Calculated properties

SiO<sub>2</sub> (amorphous, ordinary density, from bond switching), one N2 molecule, at the bottleneck of one simulation cell, within a ring of 7 Si and 7 O, centered 2.32 Å from the nearest atom of the unperturbed glass, shortest contact N···O 2.53 Å by r²SCAN+rVV10 (remark: the glass is a bond-switching model) -> length of the hop over the barrier 6.9 Å, largest net move of an atom of the glass in the hop over the barrier 0.1 Å, barrier of that single hop from its shallower side (at coarser settings) 1.10 eV, barrier of that single hop from its deeper side (at coarser settings) 1.28 eV